Calculated properties

r²SCAN predicts that RbPaVO5 in C2/c has an energy above hull of 76 meV/atom, a cohesive energy of 6.29 eV/atom, a density of 5.42 g/cm³ and a formation energy with spin-orbit coupling of -3.049 eV/atom.